First-principles data

When a hafnium-on-carbon substitution in 4H-CSi (P6_3mc, no. 186) (4H, 1×10²⁰ cm⁻³ of neutral Hf_C(h), relaxed off-center, Hf_i–V_C-like) is calculated with HSE06 (partly with r2SCAN force constants) + T-matrix and Boltzmann transport (remark: the same calculation in r2SCAN missed its lab check; from a small supercell, whose images affect the defect strongly), the mean phonon-defect scattering rate τ⁻¹ at 2 THz from the mass perturbation VM alone is 3.9 ns⁻¹, the mean phonon-defect scattering rate τ⁻¹ at 3 THz from the mass perturbation VM alone is 46 ns⁻¹, the mean phonon-defect scattering rate τ⁻¹ at 4 THz from the mass perturbation VM alone is 610 ns⁻¹, the mean phonon-defect scattering rate τ⁻¹ at 6 THz from the mass perturbation VM alone is 140 ns⁻¹, the mean phonon-defect scattering rate τ⁻¹ at 8 THz from the mass perturbation VM alone is 65 ns⁻¹ and the mean phonon-defect scattering rate τ⁻¹ at 12 THz from the mass perturbation VM alone is 79 ns⁻¹.
When Ta on In's site in ZnInGaO4 (R3m) (ordered model, charge +2, no free-carrier scattering, 1e20 defects/cm³) is calculated with PBEsol (partly with r2SCAN force constants) + T-matrix and Boltzmann transport (remark: the same calculation in r2SCAN missed its lab check on dopants that give free carriers; the real, disordered material conducts heat much less well), the mean phonon-defect scattering rate τ⁻¹ at 0.5 THz from the mass perturbation VM alone is 0.0057 ns⁻¹, the mean phonon-defect scattering rate τ⁻¹ at 1 THz from the mass perturbation VM alone is 0.10 ns⁻¹, the mean phonon-defect scattering rate τ⁻¹ at 1.5 THz from the mass perturbation VM alone is 0.73 ns⁻¹, the mean phonon-defect scattering rate τ⁻¹ at 2 THz from the mass perturbation VM alone is 9.3 ns⁻¹, the mean phonon-defect scattering rate τ⁻¹ at 3 THz from the mass perturbation VM alone is 14 ns⁻¹ and the mean phonon-defect scattering rate τ⁻¹ at 4 THz from the mass perturbation VM alone is 21 ns⁻¹.
We ran r2SCAN + T-matrix and Boltzmann transport on a lanthanum-on-gallium substitution in wurtzite GaN (P6_3mc, no. 186) (electrically neutral, 1x10^20 defects/cc) (remark: this method missed its lab check) and found that its mean phonon-defect scattering rate τ⁻¹ at 1 THz from the mass perturbation VM alone is 0.048 ns⁻¹, its mean phonon-defect scattering rate τ⁻¹ at 1.5 THz from the mass perturbation VM alone is 0.28 ns⁻¹, its mean phonon-defect scattering rate τ⁻¹ at 2 THz from the mass perturbation VM alone is 1.1 ns⁻¹, its mean phonon-defect scattering rate τ⁻¹ at 3 THz from the mass perturbation VM alone is 13 ns⁻¹, its mean phonon-defect scattering rate τ⁻¹ at 4 THz from the mass perturbation VM alone is 73 ns⁻¹ and its mean phonon-defect scattering rate τ⁻¹ at 6 THz from the mass perturbation VM alone is 26 ns⁻¹.
We ran PBEsol (partly with r2SCAN force constants) + T-matrix and Boltzmann transport on a zinc-on-indium substitution in bixbyite In2O3 (indium site of C2 point symmetry, charge q = -1, scattering from mobile carriers omitted, [defect] = 1 × 10²⁶ m⁻³) (remark: the same calculation in r2SCAN missed its lab check on dopants that give free carriers) and found that its mean phonon-defect scattering rate τ⁻¹ at 0.5 THz from the mass perturbation VM alone is 0.0031 ns⁻¹, its mean phonon-defect scattering rate τ⁻¹ at 1 THz from the mass perturbation VM alone is 0.049 ns⁻¹, its mean phonon-defect scattering rate τ⁻¹ at 1.5 THz from the mass perturbation VM alone is 0.24 ns⁻¹, its mean phonon-defect scattering rate τ⁻¹ at 2 THz from the mass perturbation VM alone is 0.80 ns⁻¹, its mean phonon-defect scattering rate τ⁻¹ at 3 THz from the mass perturbation VM alone is 4.5 ns⁻¹ and its mean phonon-defect scattering rate τ⁻¹ at 4 THz from the mass perturbation VM alone is 18 ns⁻¹.
We ran PBEsol (partly with r2SCAN force constants) + T-matrix and Boltzmann transport on an antimony-on-gallium substitution in zinc-blende AsGa (F-43m, no. 216) (charge state +1, 1 unpaired electron, free-carrier scattering neglected, defect concentration 1 × 10²⁰ cm⁻³) (remark: the same calculation in r2SCAN missed its lab check on dopants that give free carriers; leaves out scattering by the defect's spin or reorientation; from a small supercell, whose images affect the defect strongly) and found that its mean phonon-defect scattering rate τ⁻¹ at 0.5 THz from the mass perturbation VM alone is 0.0080 ns⁻¹, its mean phonon-defect scattering rate τ⁻¹ at 1 THz from the mass perturbation VM alone is 0.20 ns⁻¹, its mean phonon-defect scattering rate τ⁻¹ at 1.5 THz from the mass perturbation VM alone is 3.1 ns⁻¹, its mean phonon-defect scattering rate τ⁻¹ at 2 THz from the mass perturbation VM alone is 18 ns⁻¹, its mean phonon-defect scattering rate τ⁻¹ at 3 THz from the mass perturbation VM alone is 10 ns⁻¹ and its mean phonon-defect scattering rate τ⁻¹ at 4 THz from the mass perturbation VM alone is 3.4 ns⁻¹.
When a ruthenium-on-boron substitution in c-AsB (charge state +1, free-carrier scattering neglected, defect concentration 1 × 10²⁰ cm⁻³) is calculated with r2SCAN + T-matrix and Boltzmann transport (remark: this method missed its lab check on dopants that give free carriers), the mean phonon-defect scattering rate τ⁻¹ at 1.5 THz from the mass perturbation VM alone is 0.40 ns⁻¹, the mean phonon-defect scattering rate τ⁻¹ at 2 THz from the mass perturbation VM alone is 1.6 ns⁻¹, the mean phonon-defect scattering rate τ⁻¹ at 3 THz from the mass perturbation VM alone is 18 ns⁻¹, the mean phonon-defect scattering rate τ⁻¹ at 4 THz from the mass perturbation VM alone is 100 ns⁻¹, the mean phonon-defect scattering rate τ⁻¹ at 6 THz from the mass perturbation VM alone is 33 ns⁻¹ and the mean phonon-defect scattering rate τ⁻¹ at 8 THz from the mass perturbation VM alone is 38 ns⁻¹.
We ran PBEsol (partly with r2SCAN force constants) + T-matrix and Boltzmann transport on carbon on a lattice site in diamond cubic Si (Fd-3m, no. 227) (electrically neutral, 1x10^20 defects/cc) (remark: the same calculation in r2SCAN missed its lab check) and found that its mean phonon-defect scattering rate τ⁻¹ at 1 THz from the mass perturbation VM alone is 0.010 ns⁻¹, its mean phonon-defect scattering rate τ⁻¹ at 1.5 THz from the mass perturbation VM alone is 0.054 ns⁻¹, its mean phonon-defect scattering rate τ⁻¹ at 2 THz from the mass perturbation VM alone is 0.18 ns⁻¹, its mean phonon-defect scattering rate τ⁻¹ at 3 THz from the mass perturbation VM alone is 1.8 ns⁻¹, its mean phonon-defect scattering rate τ⁻¹ at 4 THz from the mass perturbation VM alone is 9.4 ns⁻¹ and its mean phonon-defect scattering rate τ⁻¹ at 6 THz from the mass perturbation VM alone is 30 ns⁻¹.
When gold on a lattice site in diamond (C) (neutral defect with 3 unpaired electrons, concentration 1 × 10²⁰ cm⁻³) is calculated with PBEsol (partly with r2SCAN force constants) + T-matrix and Boltzmann transport (remark: the same calculation in r2SCAN missed its lab check; leaves out scattering by the defect's spin or reorientation; from a small supercell, whose images affect the defect strongly), the mean phonon-defect scattering rate τ⁻¹ at 4 THz from the mass perturbation VM alone is 39 ns⁻¹, the mean phonon-defect scattering rate τ⁻¹ at 6 THz from the mass perturbation VM alone is 1500 ns⁻¹, the mean phonon-defect scattering rate τ⁻¹ at 8 THz from the mass perturbation VM alone is 180 ns⁻¹, the mean phonon-defect scattering rate τ⁻¹ at 12 THz from the mass perturbation VM alone is 69 ns⁻¹, the mean phonon-defect scattering rate τ⁻¹ at 16 THz from the mass perturbation VM alone is 54 ns⁻¹ and the mean phonon-defect scattering rate τ⁻¹ at 24 THz from the mass perturbation VM alone is 80 ns⁻¹.
When a sulfur-on-oxygen substitution in alpha-Al2O3 (electrically neutral, 1x10^20 defects/cc) is calculated with r2SCAN + T-matrix and Boltzmann transport (remark: this method missed its lab check), the mean phonon-defect scattering rate τ⁻¹ at 2 THz from the mass perturbation VM alone is 0.025 ns⁻¹, the mean phonon-defect scattering rate τ⁻¹ at 3 THz from the mass perturbation VM alone is 0.14 ns⁻¹, the mean phonon-defect scattering rate τ⁻¹ at 4 THz from the mass perturbation VM alone is 0.48 ns⁻¹, the mean phonon-defect scattering rate τ⁻¹ at 6 THz from the mass perturbation VM alone is 3.7 ns⁻¹, the mean phonon-defect scattering rate τ⁻¹ at 8 THz from the mass perturbation VM alone is 14 ns⁻¹ and the mean phonon-defect scattering rate τ⁻¹ at 12 THz from the mass perturbation VM alone is 27 ns⁻¹.
When a carbon-on-indium substitution in zinc-blende InP (neutral charge state, spin S = 1/2, off-site relaxation of carbon, concentration 1x10^20 cm^-3) is calculated with HSE06 (partly with r2SCAN force constants) + T-matrix and Boltzmann transport (remark: the same calculation in r2SCAN missed its lab check; leaves out scattering by the defect's spin or reorientation), the mean phonon-defect scattering rate τ⁻¹ at 0.5 THz from the mass perturbation VM alone is 0.035 ns⁻¹, the mean phonon-defect scattering rate τ⁻¹ at 1 THz from the mass perturbation VM alone is 0.59 ns⁻¹, the mean phonon-defect scattering rate τ⁻¹ at 1.5 THz from the mass perturbation VM alone is 3.5 ns⁻¹, the mean phonon-defect scattering rate τ⁻¹ at 2 THz from the mass perturbation VM alone is 14 ns⁻¹ and the mean phonon-defect scattering rate τ⁻¹ at 3 THz from the mass perturbation VM alone is 73 ns⁻¹.
When an antimony-on-phosphorus substitution in zinc-blende AlP (electrically neutral, 1x10^20 defects/cc) is calculated with PBEsol (partly with r2SCAN force constants) + T-matrix and Boltzmann transport (remark: the same calculation in r2SCAN missed its lab check), the mean phonon-defect scattering rate τ⁻¹ at 1 THz from the mass perturbation VM alone is 0.59 ns⁻¹, the mean phonon-defect scattering rate τ⁻¹ at 1.5 THz from the mass perturbation VM alone is 4.8 ns⁻¹, the mean phonon-defect scattering rate τ⁻¹ at 2 THz from the mass perturbation VM alone is 36 ns⁻¹, the mean phonon-defect scattering rate τ⁻¹ at 3 THz from the mass perturbation VM alone is 120 ns⁻¹, the mean phonon-defect scattering rate τ⁻¹ at 4 THz from the mass perturbation VM alone is 47 ns⁻¹ and the mean phonon-defect scattering rate τ⁻¹ at 6 THz from the mass perturbation VM alone is 39 ns⁻¹.
When a sulfur-on-oxygen substitution in monoclinic Ga2O3 (threefold-coordinated O site with two octahedral Ga neighbors, neutral charge state, defect concentration 1×10²⁰ cm⁻³) is calculated with HSE06 (partly with r2SCAN force constants) + T-matrix and Boltzmann transport (remark: the same calculation in r2SCAN missed its lab check; the longest shear waves are probably too slow), the mean phonon-defect scattering rate τ⁻¹ at 1 THz from the mass perturbation VM alone is 0.0040 ns⁻¹.
When a silicon-on-zinc substitution in wurtzite OZn (P6_3mc, no. 186) (charge state +2, free-carrier scattering neglected, defect concentration 1 × 10²⁰ cm⁻³) is calculated with HSE06 (partly with r2SCAN force constants) + T-matrix and Boltzmann transport (remark: the same calculation in r2SCAN missed its lab check on dopants that give free carriers; the longest shear waves are probably too slow), the mean phonon-defect scattering rate τ⁻¹ at 0.5 THz from the mass perturbation VM alone is 0.0035 ns⁻¹ and the mean phonon-defect scattering rate τ⁻¹ at 1 THz from the mass perturbation VM alone is 0.050 ns⁻¹.
We ran HSE06 (partly with r2SCAN force constants) + T-matrix and Boltzmann transport on Si on Al's site in AlSb (F-43m) (charge +1, no free-carrier scattering, 1e20 defects/cm³) (remark: the same calculation in r2SCAN missed its lab check on dopants that give free carriers) and found that its mean phonon-defect scattering rate τ⁻¹ at 0.5 THz from the mass perturbation VM alone is 5.2e-06 ns⁻¹, its mean phonon-defect scattering rate τ⁻¹ at 1 THz from the mass perturbation VM alone is 0.00010 ns⁻¹, its mean phonon-defect scattering rate τ⁻¹ at 1.5 THz from the mass perturbation VM alone is 0.00097 ns⁻¹, its mean phonon-defect scattering rate τ⁻¹ at 2 THz from the mass perturbation VM alone is 0.0056 ns⁻¹ and its mean phonon-defect scattering rate τ⁻¹ at 3 THz from the mass perturbation VM alone is 0.0072 ns⁻¹.
When Bi on Al's site in wurtzite AlN (P63mc) (charge +2, no free-carrier scattering, 1e20 defects/cm³) is calculated with HSE06 (partly with r2SCAN force constants) + T-matrix and Boltzmann transport (remark: the same calculation in r2SCAN missed its lab check on dopants that give free carriers; from a small supercell, whose images affect the defect strongly), the mean phonon-defect scattering rate τ⁻¹ at 2 THz from the mass perturbation VM alone is 11 ns⁻¹, the mean phonon-defect scattering rate τ⁻¹ at 3 THz from the mass perturbation VM alone is 270 ns⁻¹, the mean phonon-defect scattering rate τ⁻¹ at 4 THz from the mass perturbation VM alone is 430 ns⁻¹, the mean phonon-defect scattering rate τ⁻¹ at 6 THz from the mass perturbation VM alone is 79 ns⁻¹, the mean phonon-defect scattering rate τ⁻¹ at 8 THz from the mass perturbation VM alone is 57 ns⁻¹ and the mean phonon-defect scattering rate τ⁻¹ at 12 THz from the mass perturbation VM alone is 77 ns⁻¹.
When a lanthanum-on-magnesium substitution in MgO (Fm-3m, no. 225) (charge state +1, free-carrier scattering neglected, defect concentration 1 × 10²⁰ cm⁻³) is calculated with HSE06 (partly with r2SCAN force constants) + T-matrix and Boltzmann transport (remark: the same calculation in r2SCAN missed its lab check on dopants that give free carriers), the mean phonon-defect scattering rate τ⁻¹ at 2 THz from the mass perturbation VM alone is 3.7 ns⁻¹, the mean phonon-defect scattering rate τ⁻¹ at 3 THz from the mass perturbation VM alone is 68 ns⁻¹, the mean phonon-defect scattering rate τ⁻¹ at 4 THz from the mass perturbation VM alone is 450 ns⁻¹, the mean phonon-defect scattering rate τ⁻¹ at 6 THz from the mass perturbation VM alone is 59 ns⁻¹, the mean phonon-defect scattering rate τ⁻¹ at 8 THz from the mass perturbation VM alone is 28 ns⁻¹ and the mean phonon-defect scattering rate τ⁻¹ at 12 THz from the mass perturbation VM alone is 21 ns⁻¹.